DFT results

Crystal; Case; Theory; Remark; Ec,int from the path's maximum slope, forward direction [MV/cm]; Intrinsic coercive field from max. dE/dP along the path, backward switching [MV/cm]
polar Pca2₁ phase of ZrO2 with 3.12 cat.% Ca and compensating vacancies on 1.56% of O sites; (111) film, 0% biaxial strain, Zr31CaO63 SQS cell, homogeneous polarization switching via the tetragonal phase; PBEsol; "the same calculation in r2SCAN+rVV10 missed its lab check; real films switch at far lower fields"; 7.9; 6.2
wurtzite ZnO doped with 25% Cd on the cation sites; stress-free, one Zn36Cd12O48 SQS, homogeneous ferroelectric reversal along the path through the layered-hexagonal nonpolar reference; LDA; "the same calculation in r2SCAN+rVV10 missed its lab check; real films switch at far lower fields"; 17.4; 17.3
polar orthorhombic (Pca21) HfO2 with Al on 12.5% of the cation sites and F on 6.25% of the anion sites; stress-free, one quasi-random Hf28Al4O60F4 cell, uniform polarization reversal with oxygen crossing the cation planes, through Pbcm; PBEsol; "the same calculation in r2SCAN+rVV10 missed its lab check; a more distorted form of the stress-free polar phase is lower; real films switch at far lower fields"; 15.5; 14.8
polar o-HfO2 co-doped on the cation sublattice with Lu (3.12%) and Ta (3.12%); unstressed, one Hf30LuTaO64 SQS, uniform polarization inversion, SA-type oxygen displacement across the cation planes, Pbcm structure on the path; LDA; "the same calculation in r2SCAN+rVV10 missed its lab check; real films switch at far lower fields"; 20.1; 21.4
polar o-HfO2 co-doped on the cation sublattice with Sc (3.12%) and Ta (3.12%); zero pressure, single Hf30ScTaO64 SQS realization, uniform (no nucleation or domain walls) switching through the tetragonal phase; r2SCAN; "the same calculation in r2SCAN+rVV10 missed its lab check; real films switch at far lower fields"; 21.7; 19.8
polar orthorhombic (Pca21) HfO2 with Ce on 12.5% of the cation sites, with the dopants filling adjacent cation planes in turn, normal to the polar phase's b axis; stress-free, Hf28Ce4O64 cell, uniform polarization reversal with the polar and spacer layers swapping roles; LDA; "the same calculation in r2SCAN+rVV10 missed its lab check; another path to the same state is lower; real films switch at far lower fields"; 18.1; 18.0
polar orthorhombic (Pca21) Hf0.5Zr0.5O2 with Sc on 6.25% of the cation sites, compensating vacancies on 1.56% of the O sites and uncompensated vacancies on 1.56% of the O sites; stress-free, one quasi-random Hf15Zr15Sc2O62 cell, uniform polarization reversal with oxygen crossing the cation planes, through Pbcm; r²SCAN+rVV10; "this method missed its lab check; real films switch at far lower fields"; 16.0; 15.6
wurtzite AlN doped with 16.7% Lu on the cation sites; ε = 0% (biaxial), (0001) film, Al40Lu8N48 SQS supercell, collective wurtzite-to-wurtzite inversion via the layered-hexagonal geometry; PBEsol; "the same calculation in r2SCAN+rVV10 missed its lab check; real films switch at far lower fields"; 29.3; 29.3
polar orthorhombic (Pca21) ZrO2 with Ce on 6.25% of the cation sites; (111) film at +2% biaxial strain, one quasi-random Zr30Ce2O64 cell, uniform polarization reversal through the tetragonal structure; r²SCAN+rVV10; "this method missed its lab check; the tetragonal structure is distorted; real films switch at far lower fields"; 6.8; 6.6
wurtzite AlN with Ti on 4.17% of the cation sites and C on 4.17% of the anion sites; stress-free, one Al46Ti2C2N46 SQS, homogeneous ferroelectric reversal along the path through the layered-hexagonal nonpolar reference; LDA; "the same calculation in r2SCAN+rVV10 missed its lab check; real films switch at far lower fields"; 24.5; 22.4
charge-compensated Al/Gd co-doped polar orthorhombic HfO2 (Pca2_1) with Al on 3.12% and Gd on 3.12% of cation sites and vacancies on 1.56% of O sites; unstressed, one Hf30AlGdO63 SQS, uniform polarization inversion, SA-type oxygen displacement across the cation planes, Pbcm structure on the path; PBEsol; "the same calculation in r2SCAN+rVV10 missed its lab check; real films switch at far lower fields"; 16.1; 16.0
polar Pca2₁ phase of HfO2 with 3.12 cat.% Ba and compensating vacancies on 1.56% of O sites; biaxially strained (+2%) (111) film, single Hf31BaO63 SQS, coherent polarization reversal, O-crossing path through Pbcm (cation planes traversed); r2SCAN; "the same calculation in r2SCAN+rVV10 missed its lab check; real films switch at far lower fields"; 20.0; 17.6